Calculated properties

With DFT (PBEsol), we obtain for the In6Ir4Sr (001) surface in I-42m, #121 (5.0 Å thin film) an electron work function of 4.3 eV.

With r2SCAN meta-GGA, we obtain for the Ni2Si2Ti (100) surface in P4/nmm, #129 (3.6 Å thin film) an electron work function of 4.6 eV.

Calculations on a film, in (0001) orientation, of Ag3Au2 (approximately 12 Å thick, {111} in cubic notation, with copper replacing the outermost silver) with DFT (PBEsol) (remark: doubtful) yield an electron work function of 4.6 eV.

Calculations on the AlCo2W (110) surface in P4/mmm, #123 (3.8 Å thin film) with DFT (PBEsol) yield an electron work function of 4.7 eV.

With AM05, we obtain for the (11-20) surface of Ti2VC in P63/mmc (7.3 Å film) an electron work function of 2.8 eV.

Calculations on the AuPd5 (010) surface in C2/m, #12 (16.6 Å thin film) with r2SCAN meta-GGA yield an electron work function of 4.8 eV.

With r2SCAN meta-GGA, we obtain for the (110) surface of Ti3Co2Cu in P4/mmm (4.2 Å film) (remark: doubtful) an electron work function of 4.0 eV.

With DFT (PBEsol), we obtain for the AuBiSr (110) surface in F-43m, #216 (10.0 Å thin film) an electron work function of 3.0 eV.

With r2SCAN+SOC, we obtain for the (001) surface of ScPtIn2 in Cmcm (3.8 Å film) an electron work function of 4.0 eV.

With HSE12s+SOC, we obtain for the (110) surface of ZrTi2Nb6 in C2/m (8.3 Å film) an electron work function of 3.7 eV.

Calculations on the δ-chromium metal (001) surface (10.7 Å thin film) with DFT-LDA yield an electron work function of 5.1 eV. As measured, Cr (bcc, Im-3m) has a work function of 4.58 eV (photoelectric).

With r2SCAN+rVV10, we obtain for the (100) surface of Mn2Ga5 in P4/mbm (13.0 Å film) an electron work function of 4.2 eV.